DFT results

DFT-r2SCAN gives wurtzite-type GaN with calcium substituted on 16.7% and hafnium on 16.7% of the cation sites ((0001) film with εxx = εyy = +2% in the film plane, one Ga32Ca8Hf8N48 SQS supercell, all dipoles reversed together via the layered hexagonal structure) (remark: the same calculation in r2SCAN+rVV10 missed its lab check; real films switch at far lower fields) a forward intrinsic coercive field (maximum-slope estimate from the switching path) of 21.9 MV/cm and an intrinsic coercive field from the maximum slope of the switching path, backward of 21.9 MV/cm.
r2SCAN+rVV10 gives polar orthorhombic (Pca21) HfO2 with Er on 6.25% of the cation sites and compensating vacancies on 1.56% of the O sites ((001) layer under equibiaxial strain of 0%, one Hf30Er2O63 special quasi-random cell, domain-wall-free switching through Pbcm with oxygen displaced across the cation layers) (remark: this method missed its lab check; real films switch at far lower fields) a forward intrinsic coercive field (maximum-slope estimate from the switching path) of 18.9 MV/cm and an intrinsic coercive field from the maximum slope of the switching path, backward of 18.3 MV/cm.
DFT-PBEsol predicts that cation–anion codoped Pca2₁ ZrO2 (La on 6.25% of cation sites, Cl on 3.12% of anion sites) (zero stress, one Zr30La2O62Cl2 SQS supercell, coherent switching path through the t-phase) (remark: the same calculation in r2SCAN+rVV10 missed its lab check; real films switch at far lower fields) has a forward intrinsic coercive field (maximum-slope estimate from the switching path) of 12.0 MV/cm and an intrinsic coercive field from the maximum slope of the switching path, backward of 12.6 MV/cm.
DFT-PBEsol predicts that polar orthorhombic (Pca21) HfO2 with Sc on 12.5% of the cation sites and compensating vacancies on 3.12% of the O sites ((001) film at 0% biaxial strain, one quasi-random Hf28Sc4O62 cell, uniform polarization reversal with the polar and spacer layers swapping roles) (remark: the same calculation in r2SCAN+rVV10 missed its lab check; real films switch at far lower fields) has a forward intrinsic coercive field (maximum-slope estimate from the switching path) of 10.9 MV/cm and an intrinsic coercive field from the maximum slope of the switching path, backward of 12.9 MV/cm.
DFT-r2SCAN gives wurtzite-type GaN with calcium substituted on 16.7% and titanium on 16.7% of the cation sites ((0001) film with εxx = εyy = 0% in the film plane, one Ga32Ca8Ti8N48 SQS supercell, all dipoles reversed together via the layered hexagonal structure) (remark: the same calculation in r2SCAN+rVV10 missed its lab check; real films switch at far lower fields) a forward intrinsic coercive field (maximum-slope estimate from the switching path) of 30.3 MV/cm and an intrinsic coercive field from the maximum slope of the switching path, backward of 29.1 MV/cm.
DFT-r2SCAN gives polar orthorhombic (Pca21) HfO2 with Nd on 6.25% of the cation sites and compensating vacancies on 1.56% of the O sites ((001) layer under equibiaxial strain of -2%, one Hf30Nd2O63 special quasi-random cell, domain-wall-free switching through Pbcm with oxygen displaced across the cation layers) (remark: the same calculation in r2SCAN+rVV10 missed its lab check; real films switch at far lower fields) a forward intrinsic coercive field (maximum-slope estimate from the switching path) of 19.3 MV/cm and an intrinsic coercive field from the maximum slope of the switching path, backward of 18.4 MV/cm.
r2SCAN+rVV10 gives wurtzite Zn0.67Mg0.33O with Al on 12.5% of the cation sites and compensating vacancies on 6.25% of the cation sites (stress-free, one quasi-random Zn23Mg16Al6O48 cell, uniform polarization reversal through the layered hexagonal structure) (remark: this method missed its lab check; real films switch at far lower fields) a forward intrinsic coercive field (maximum-slope estimate from the switching path) of 9.1 MV/cm and an intrinsic coercive field from the maximum slope of the switching path, backward of 8.4 MV/cm.
r2SCAN+rVV10 gives polar orthorhombic (Pca21) Hf0.5Zr0.5O2 with Ba on 3.12% of the cation sites and compensating vacancies on 1.56% of the O sites (film orientation (111), biaxial strain -2%, one Zr16Hf15BaO63 SQS, switching path: uniform, polar ↔ spacer layer swap) (remark: this method missed its lab check; real films switch at far lower fields) a forward intrinsic coercive field (maximum-slope estimate from the switching path) of 10.0 MV/cm and an intrinsic coercive field from the maximum slope of the switching path, backward of 4.5 MV/cm.